First-principles data

compound	symmetry	system	functional	result
CuIrGeS₄	Imma	silicon on the germanium site (Si_Ge), 1 in 4	r2SCAN meta-GGA	computed largest energy gap near the Fermi level 0.859 eV; computed E_gap (HOMO-LUMO) 0.859 eV
LaAg2Sn2	I4/mmm	-	HSE12	computed energy gap 0.00 eV
ScIrAu₂	P4/mmm	neutral scandium vacancy defect (Vac_Sc), 32-atom cell	HSE06 hybrid DFT	electronic density of states near the Fermi level (within about 0.4 eV) 0.275 states/eV per atom
Zr₃Mo₃N₄	R32	-	r2SCAN+SOC	electronic density of states near the Fermi level (within about 0.4 eV) 0.474 states/eV per atom
Y₃Cu₂Zn₄(001)	C2/m	7.6 Å film	r2SCAN meta-GGA	average nearest-neighbor distance ⟨d_NN⟩ 2.641 angstrom; film thickness (nucleus to nucleus) 5.765 angstrom; shortest interatomic distance d_min 2.463 angstrom
ordered MoS₀.₅Se₁.₅	Pmc2₁	sheet, 2 layers	HISS	computed minimum direct energy gap 1.778 eV
Nb₂O₅ (niobia)	C2/m	cobalt on the niobium site (Co_Nb), 25% Co	DFT (PBEsol)	lattice parameter a 8.041 angstrom; unit cell dimension b 6.651 angstrom; c 5.273 angstrom
Pt₂B	P6₃/mmc	gallium on the platinum site (Ga_Pt), 1 in 16	LAK	electronic density of states near the Fermi level (within about 0.4 eV) 0.373 states/eV per atom